Formula & Space group & Case & Functional & Remark & Surface energy [J/m²] \\
\hline
CoNi2Ga3 & P4/mmm & (110) surface, 8.0 Å film & SevenNet-0 (machine-learned potential) & - & 0.94 \\
orthorhombic Ni$_2$RhNb (001) & Pmmn & film thickness 4.6 Å & LDA & doubtful: it includes the strain energy of another functional's geometry & 2.94 \\
Sc2TeSe & P63/mmc & (11-20) surface, 9.7 Å film & SCAN+rVV10 & doubtful: it includes the strain energy of another functional's geometry & 1.03 \\
hexagonal AlAuNb$_4$C$_2$ (11$\bar{2}$0) & P$\bar{6}$m2 & film thickness 6.2 Å & PBEsol & doubtful: the cells may differ in a second way, such as a distortion that only some of them made, so their differences needn't come from the stated change & 2.69 \\
MnPt2Zn8 & Immm & (010) surface, 3.5 Å film & optB88-vdW & not the ground state; doubtful: it includes the strain energy of another functional's geometry & 1.36 \\
rhombohedral Sn$_2$Pd$_3$Mg$_2$ (11$\bar{2}$0) & R3m & film thickness 11.2 Å & r²SCAN & - & 1.01 \\
WRuNi2 & I-4m2 & (100) surface, 7.4 Å film & PBEsol & - & 3.20 \\
trigonal Cu$_2$LaSrAs$_2$ (11$\bar{2}$0) & P$\bar{3}$m1 & film thickness 8.3 Å & PET-MAD-S 1.6 (machine-learned potential) & - & 1.07 \\
tetragonal Fe$_4$ScSi$_2$ (001) & P4$_2$/mnm & film thickness 3.7 Å & PBEsol & - & 2.70 \\
rhombohedral Ga$_4$Ag$_2$PdBa (10$\bar{1}$0) & R$\bar{3}$m & film thickness 3.8 Å & HSE06 & doubtful: it includes the strain energy of another functional's geometry & 0.79 \\
trigonal Sc$_2$O (11$\bar{2}$0) & P$\bar{3}$m1 & film thickness 6.4 Å & LDA & doubtful: it includes the strain energy of another functional's geometry & 1.64 \\
tetragonal Ni$_2$FeNb (100) & I4/mmm & film thickness 5.4 Å & PET-OMat-S (machine-learned potential) & - & 2.36 \\